At the PBEsol level, CaCu5-type LaNi5 (P6/mmm) (under biaxial strain of +3% in the (11-20) plane, other dimensions fixed) (remark: doubtful) shows an E_strain of 24.26 meV atom⁻¹.
At the PBE+D3(BJ) level, hexagonal ordered W0.5Mo0.5Se2 (P-6m2) (under biaxial strain of +3.6% in the (0001) plane) shows an E_strain of 33.27 meV atom⁻¹ and an avg. in-plane stress (+ = tension) of 7.167 GPa.
According to r2SCAN, AlN (F-43m) (-2% uniaxial strain along [001]) has an E_strain of 2.444 meV atom⁻¹ and a uniaxial tensile stress (negative in compression) of -3.632 GPa.
At the CHGNet 0.3.0 (machine-learned potential) level, tetragonal barium iron niobium oxide (Ba2FeNbO6) (P4/mmm) (ε_[100] = +1%, uniaxial) (remark: not the ground state) shows an E_strain of 0.832 meV atom⁻¹ and a uniaxial tensile stress (negative in compression) of 1.823 GPa.
At the LDA level, orthorhombic rhodium iridium oxide (RhIr3O8) (Cmmm) (under biaxial strain of -1% in the (001) plane) (remark: doubtful) shows an E_strain of 3.513 meV atom⁻¹.
At the MACE-MPA-0 (machine-learned potential) level, trigonal ordered Cd0.5Zn0.5S (P3m1) (under biaxial strain of +2% in the (10-10) plane) shows an E_strain of 5.555 meV atom⁻¹ and an avg. in-plane stress (+ = tension) of 1.900 GPa.
According to SevenNet-0 (machine-learned potential), trigonal LiNbO3 (under uniaxial strain of +2.4% in the [11-20] direction, other dimensions fixed) has an E_strain of 2.913 meV atom⁻¹ and a uniaxial tensile stress (negative in compression) of 3.365 GPa.
At the r2SCAN level, ε-FeSi (P2_13) (ε_[001] = -3%, uniaxial) shows an E_strain of 12.45 meV atom⁻¹ and a uniaxial tensile stress (negative in compression) of -12.69 GPa.
At the r2SCAN level, tetragonal gold zinc tin telluride (Au2ZnSnTe4) (I-42m) (+1.12% shear, axes [110] and [001]) (remark: doubtful: it includes the strain energy of another functional's geometry) shows an E_strain of 0.303 meV atom⁻¹.
According to PBE, hexagonal delafossite ScCuO2 (under biaxial strain of +1.6% in the (0001) plane) has an E_strain of 4.058 meV atom⁻¹ and an avg. in-plane stress (+ = tension) of 3.279 GPa.
According to r2SCAN, tetragonal perovskite BaTiO3 (under biaxial strain of -2.4% in the (110) plane) has an E_strain of 13.89 meV atom⁻¹ and an avg. in-plane stress (+ = tension) of -7.458 GPa.
According to Stillinger-Weber (force field), trigonal ordered HgS0.625Se0.375 (P3m1) (ε_[0001] = -0.8%, uniaxial) has an E_strain of 0.372 meV atom⁻¹ and a uniaxial tensile stress (negative in compression) of -0.561 GPa.
According to SevenNet-0+D3(BJ) (machine-learned potential), TaN (I41md) (+2% biaxial strain in the (001) plane) has an E_strain of 17.64 meV atom⁻¹ and an avg. in-plane stress (+ = tension) of 12.76 GPa.
According to r2SCAN, Sr3ZrTi2O9 (P4/mmm) (+1% biaxial strain in the (110) plane) has an E_strain of 2.575 meV atom⁻¹ and an avg. in-plane stress (+ = tension) of 3.445 GPa.
According to PET-OMAD-S (machine-learned potential), Bi2O2Se (I4/mmm) (+3% shear strain between [100] and [001]) has an E_strain of 0.682 meV atom⁻¹ and a shear stress component of 0.462 GPa.
At the MACE-MPA-0 (machine-learned potential) level, monoclinic ordered Sn0.25Ge0.25Si0.5O2 (C2) (under biaxial strain of +3.6% in the (001) plane, other dimensions fixed) shows an E_strain of 7.027 meV atom⁻¹ and an avg. in-plane stress (+ = tension) of 1.791 GPa.
At the PBEsol level, rhombohedral Li8GeO6 (R-3) (under biaxial strain of -0.8% in the (0001) plane) shows an E_strain of 1.000 meV atom⁻¹ and an avg. in-plane stress (+ = tension) of -1.929 GPa.
At the MACE-MPA-0 (machine-learned potential) level, tetragonal ordered LuSc0.5In0.5N2 (I-4m2) (under biaxial strain of -2.25% in the (110) plane, other dimensions fixed) shows an E_strain of 20.58 meV atom⁻¹ and an avg. in-plane stress (+ = tension) of -12.15 GPa.
At the MACE-MPA-0 (machine-learned potential) level, tetragonal CeMo2CSi2 (P4/mmm) (under biaxial strain of +1% in the (110) plane) shows an E_strain of 2.895 meV atom⁻¹ and an avg. in-plane stress (+ = tension) of 2.845 GPa.
At the LDA level, trigonal cadmium aluminum hafnium oxide (CdAl2HfO6) (P-3m1) (under biaxial strain of +1.5% in the (0001) plane) shows an E_strain of 3.576 meV atom⁻¹ and an avg. in-plane stress (+ = tension) of 3.628 GPa.
According to PET-OMat-S+D3(BJ) (machine-learned potential), tetragonal lithium copper oxide (Li3CuO3) (P4_2/mnm) (under biaxial strain of -1.5% in the (001) plane) has an E_strain of 1.383 meV atom⁻¹ and an avg. in-plane stress (+ = tension) of -1.505 GPa.
At the SevenNet-0 (machine-learned potential) level, orthorhombic barium zirconium titanium oxide (Ba3ZrTi2O9) (Pmm2) (under biaxial strain of +3.6% in the (001) plane, other dimensions fixed) shows an E_strain of 36.90 meV atom⁻¹ and an avg. in-plane stress (+ = tension) of 10.61 GPa.
At the GFN1-xTB (tight binding) level, SiSn (P3m1) (+1.5% biaxial strain in the (0001) plane) shows an E_strain of 2.619 meV atom⁻¹ and an avg. in-plane stress (+ = tension) of 1.121 GPa.
According to r2SCAN+SOC, tetragonal Pt-Cu-Al compound Pt2CuAl6 (I4/mmm) (under biaxial strain of +1.5% in the (001) plane) (remark: doubtful) has an E_strain of 4.131 meV atom⁻¹.